{"formula": "a-InGaZnO₄ at a low density of 4.75 g/cm³", "case": "O atom (bonded to 1 In, 1 Ga and 1 Zn; 3.27 Å from the defect) at an O vacancy (charge +2; the missing O was bonded to 1 In and 2 Ga; nearest metals In at 2.0 Å, Ga at 2.7 Å, Ga at 3.0 Å, Ga at 3.2 Å and Ga at 3.7 Å)", "xc": "r2SCAN", "remark": "not checked against measurements; a learned potential made the glass; includes a lasting rearrangement of the glass; without the cell's charged background, about 0.2 eV higher per unit of positive charge; with the core hole its sign may differ", "initial-state contribution to the O 1s binding energy shift from the average over O atoms in the defect-free film [eV]": -0.10, "initial-state O 1s core-level shift (CLS) from the same atom's binding energy in the pristine structure [eV]": 0.20}